At the r2SCAN+rVV10 level, adsorption system of XeF2 on hydroxylated Al2O3(0001) (α phase), 15.3 bridging OH nm^-2 (intact molecule, surface coverage 0.73 nm^-2) shows a net Bader charge on the adsorbate of -0.02 e and a vacuum level shift on adsorption of 0.43 eV.
At the r2SCAN+rVV10 level, AlEt3 adsorbed on Si(100)-(2×1), with one Cl on each dimer atom (intact molecule, surface coverage 0.85 nm^-2) (remark: at best metastable, as a reacted form is lower in r2SCAN+rVV10) shows a net Bader charge on the adsorbate of 0.01 e and a vacuum level shift on adsorption of 0.17 eV.
According to r2SCAN+rVV10, EtSH adsorbed on α-cristobalite SiO2(101) with 4.9 Si-CH3 per nm² (coverage 0.61 per nm², intact) has a net Bader charge on the adsorbate of 0.01 e and a vacuum level shift on adsorption of 0.01 eV.
At the rev-vdW-DF2 level, Ru(ads) on Ru(0001) (O precoverage: 9.8 atoms per nm²) (periodic surface cell of 1.02 square nanometres) (remark: the layer rearranges into a higher form than its reference, and a lower one may exist) shows a net Bader charge on the adsorbate of 0.67 e, a work function change on adsorption of -0.58 eV and a highest harmonic wavenumber of the adsorbate of 251 cm-1.
According to rev-vdW-DF2, CH adsorbed on Si-precovered Ir(111) with 16.5 Si atoms per nm² (periodic surface cell of 1.03 square nanometres) (remark: the surface itself rearranges; the layer rearranges into a lower form than its reference; the layer has a lower arrangement that the search missed; the layer is metastable) has a net Bader charge on the adsorbate of -1.96 e, a work function change on adsorption of -0.17 eV and a highest harmonic wavenumber of the adsorbate of 2993 cm-1.
At the r2SCAN+rVV10 level, adsorbed F2 on β-Ga2O3(010) after fluorination to 2.9 terminal plus 8.7 bridging F per nm² (intact molecule, surface coverage 0.73 nm^-2) (remark: the surface is metastable, as it has a lower form; at best metastable, as a reacted form is lower in r2SCAN+rVV10) shows a net Bader charge on the adsorbate of -0.07 e and a vacuum level shift on adsorption of -0.08 eV.
According to rev-vdW-DF2, NH2 adsorbed on Si-terminated HfSi(210) (axes b < c < a) has a net Bader charge on the adsorbate of -0.62 e, a work function change on adsorption (one adsorbate per 1.07 nm²) of -0.25 eV and a highest harmonic wavenumber of the adsorbate of 3409 cm-1.
According to rev-vdW-DF2, CH2C(CH)OH(ads) on Rh(111) has a net Bader charge on the adsorbate of -0.25 e, a work function change on adsorption (one adsorbate per 1.01 nm²) of -0.41 eV and a highest harmonic wavenumber of the adsorbate of 3572 cm-1.
At the rev-vdW-DF2 level, MoF6 adsorbed on H-precovered Mo(110) with 5.3 H atoms per nm² (periodic surface cell of 1.12 square nanometres) shows a net Bader charge on the adsorbate of -1.34 e, a work function change on adsorption of 0.84 eV and a highest harmonic wavenumber of the adsorbate of 677 cm-1.
According to rev-vdW-DF2, MoO2(HBr)(NH)Br adsorbed on Mo/N-terminated β-Mo2N(001) (remark: some starts fell apart, so it may be short-lived) has a net Bader charge on the adsorbate of -1.69 e, a work function change on adsorption (one adsorbate per 1.08 nm²) of 0.42 eV and a highest harmonic wavenumber of the adsorbate of 3381 cm-1.
At the r2SCAN+rVV10 level, SiH2(NEt2)2 adsorbed on β-Si3N4(0001) with 6.0 NH2 and 6.0 NH per nm² (intact molecule, surface coverage 0.67 nm^-2) shows a net Bader charge on the adsorbate of -0.01 e and a vacuum level shift on adsorption of 0.03 eV.
At the r2SCAN+rVV10 level, GeH4/hydroxylated anatase TiO2(001), terminal OH density 4.7 nm⁻² (intact molecule, surface coverage 0.78 nm^-2) (remark: the real surface's reconstruction is left out) shows a net Bader charge on the adsorbate of 0.02 e and a vacuum level shift on adsorption of -0.05 eV.